| formula | space group | case | theory | result | measured |
|---|---|---|---|---|---|
| rock-salt hafnium monocarbide | Fm-3m, No. 225 | - | r2SCAN | shear modulus 195 GPa; E 463 GPa | shear modulus 193 GPa (B1 NaCl), Young's modulus 424.4 GPa (ceramic, 298 K, sample density 11.94 g/cm3) |
| Ti5Fe7O18 | P1, No. 1 | - | HSE06 | theoretical direct band gap 1.01 eV | - |
| MoCu7Sr16O28 | P1, No. 1 | - | r2SCAN+U | compression modulus 95 GPa | - |
| PrNi4B | P6/mmm | (10-12) surface, no spin | RPBE | electron work function 3.79 eV | - |